At the DFT-PBEsol level, neutral interstitial Cs (Cs_i) in Ag2CsI3 (space group Cmcm) (24-atom cell) shows a computed widest gap near the Fermi level of 2.078 eV and a computed gap between filled and empty levels of 0.000 eV.

According to DFT (LDA), an O substitutional on N (O_N) (site 1 of 2) in beta-NaFeO2-type magnesium silicon nitride (1 in 16) (remark: doubtful: it includes the strain energy of another functional's geometry) has a substitution energy of 0.76 eV.

According to MACE-MPA-0 (machine-learned potential), ordered Cs1.5Rb0.5PtCl6 (space group P-4m2) has a volume of 33.3 Å³/atom.

At the DFT-HSE06 level, a (1 0 0)-oriented surface of zirconia (ZrO2) (space group P42/nmc) (3.6 Å film) shows an electron affinity of 2.15 eV. In the lab, ZrO2 (phase not stated) shows an electron affinity of 2.5 eV.

At the DFT (LDA) level, tetragonal WSi2 (space group I4/mmm) shows a lattice constant a of 3.188 Å and a lattice constant c of 7.776 Å. Measurements on WSi2 (I4/mmm) find a = 3.212, c = 7.835 Å (MoSi2 type).

At the HSE06@PBE level, MgZnSnSiO6 (space group R3) shows a computed band gap of 4.70 eV.

According to PET-MAD-S 1.6 (machine-learned potential), gamma-MoC (space group P-6m2) has a formation energy of -0.20 eV/atom. Experimentally, it has a formation enthalpy of -8.4 kJ/mol (simple hexagonal, 298 K).

At the DFT-PBE level, a (0001)-oriented surface of ordered Sn0.5Ge0.5 (space group P-6m2) (14.4 Å film, hydrogen-capped) shows a work function of 4.48 eV.